Crystal	Symmetry	Theory	Cell volume per atom [A^3/atom]
MgYAgAu	I4/mmm	DFT-PBEsol	20